DFT results

PBEsol run on ordered W0.5Mo0.5N (P-3m1), uniaxially strained by +3% along [1-100] finished: lattice constant a = 2.891 Å, lattice constant c = 5.654 Å, density = 12.73 g/cm³, mean distance to the nearest neighbour = 2.171 Å, shortest distance from N to its first shell of neighbours = 2.169 Å, longest distance from N to its first shell of neighbours = 2.187 Å
PBEsol run on Ni2RhCo (Fm-3m) finished: density of states within about 0.2 eV of the Fermi level = 1.749 states/eV per atom, mean Fermi velocity = 1.804 10⁵ m/s, spin polarisation near the Fermi level = -56.18 %, largest spin moment on one atom = 1.843 μB
PBEsol run on tellurium (Te) (Pm-3m), uniaxially strained by -3% along [110] finished: density of states within about 0.2 eV of the Fermi level = 0.565 states/eV per atom, mean Fermi velocity = 15.48 10⁵ m/s, uniaxial stress, positive in tension = -0.351 GPa
optB88-vdW run on rock-salt columbium carbide (remark: without LO-TO splitting) finished: highest zone-center phonon = 503 cm⁻¹; vs observed: zone-centre TO phonon 17 THz (zone-centre optical mode, TO and LO not distinguished)